Computed values

## antifluorite magnesium stannide (Fm-3m, cubic)
PET-OMAD-S (machine-learned potential) results
G_VRH: 21.90 GPa
Young's modulus E in the Hill approximation: 56.61 GPa
C11: 69.25 GPa
C12: 33.57 GPa
C44: 25.12 GPa
highest zone-center phonon frequency of the computed cell: 259.4 1/cm
expt.: shear modulus = 34.2 GPa (Voigt average from measured stiffnesses), C11 = 82.4 GPa (300 K), C12 = 20.8 GPa (300 K), C44 = 36.6 GPa (300 K)

## InBNP (R3m, rhombohedral)
PET-OMAD-S (machine-learned potential) results
G_VRH: 64.49 GPa
Young's modulus E in the Hill approximation: 166.2 GPa
C11: 231.8 GPa
C12: 71.59 GPa
C13: 69.52 GPa
C33: 298.9 GPa

## zinc blende tin carbide (F-43m, cubic)
PET-OMAD-S (machine-learned potential) results
G_VRH: 80.35 GPa
Young's modulus E in the Hill approximation: 199.4 GPa
C11: 199.5 GPa
C12: 92.60 GPa
C44: 105.6 GPa
highest zone-center phonon frequency of the computed cell: 627.0 1/cm

## YZn (R-3m, rhombohedral)
PET-OMAD-S (machine-learned potential) results
G_VRH: 30.31 GPa
Young's modulus E in the Hill approximation: 77.69 GPa
C11: 83.12 GPa
C12: 47.38 GPa
C44: 43.18 GPa
highest zone-center phonon frequency of the computed cell: 148.7 1/cm